DFT results

- K8BaSe6 (potassium barium selenide) (space group I-42m): DFT-HSE06 calculated E_g 0.0 eV